First-principles data

formula & space group & system & functional & remark & result & experimental value \\
\hline
Ag2Zn5Al & I4/mmm & started as I4/mmm & RPA@r²SCAN & - & heat of formation 0.01 eV/atom & - \\
triclinic C$_8$H$_9$NSe & #2 & (001) in-plane biaxial strain of +1.5% & rVV10 & - & cell length a 6.131 Å; cell parameter along the b axis 8.004 Å; lattice constant c 8.471 Å; ρ$_{calc}$ 1.676 g/cm^3; nearest-neighbor distance averaged over all atoms 1.159 Å; shortest N nearest-neighbour distance 1.040 Å & - \\
trigonal CdHgZn$_4$Se$_6$ & #156 & - & HSE & doubtful: it includes the strain energy of another functional's geometry & heat of formation -0.73 eV/atom & - \\
BaCaCu4O6 & P21/m & - & GGA-PBEsol & - & Θ$_D$ (elastic) 294.6 K & - \\
monoclinic Mn$_3$Fe$_3$Co$_2$Ni$_4$ & #10 & - & GGA-PBEsol & - & Co-site bond length averaged over the 12 nearest neighbours 2.561 Å & - \\
rhombohedral V$_6$AlSn & #148 & - & r²SCAN+D3(BJ)-ATM & - & DOS within ~0.4 eV of E$_F$ 1.302 states/eV per atom & - \\
tetragonal TaV$_7$ & #139 & shear strain of +1.5% between the [001] and [100] directions & HSE12s+SOC & - & calculated energy band gap 0.00 eV & - \\
cubic Cs$_2$KTiF$_6$ & #225 & - & r²SCAN-L & - & calculated energy band gap 0.00 eV & - \\
HfMo2Se8 & P-3m1 & - & rVV10 & - & V/N 29.0 A^3/atom & - \\
orthorhombic MnCu$_3$Al$_2$ & #65 & at 8 GPa & GGA-PBEsol & - & net magnetization 0.45 μ_B/atom & - \\
tetragonal La$_2$Fe$_2$O$_3$S$_2$ & #139 & under uniaxial strain of +2.4% in the [110] direction & r²SCAN & - & net magnetization 0.89 μ_B/atom & - \\
B1 SrO & - & (110) in-plane biaxial strain of +1% & HSE & doubtful & electron band mass 0.51 m_0 & unstrained SrO (Fm-3m): electron mass 0.77 m_e (polaron, Hall mobility) \\
cubic Np$_3$Se$_4$ & #220 & under uniaxial strain of +2.4% in the [001] direction & r²SCAN & - & net magnetization 1.85 μ_B/atom & - \\
cubic RuPtPdCu & #216 & - & r²SCAN+rVV10 & - & DOS within ~0.2 eV of E$_F$ 0.712 states/eV per atom; average v$_F$ 2.811 10⁵ m/s; spin polarization ratio near the Fermi energy -34.34 %; largest local magnetic moment (spin contribution) 2.201 μ_B & - \\
hexagonal SrPtO$_3$ & #182 & fixed CaPtO$_3$ cell & GW (G₀W₀@r²SCAN) & - & calculated energy band gap 4.27 eV & - \\
tetragonal Fe$_4$CuPd$_2$Ni & #123 & - & MACE-MPA-0 (machine-learned potential) & without LO-TO splitting & maximum zone-center phonon frequency (no LO-TO splitting) 229 cm⁻¹ & - \\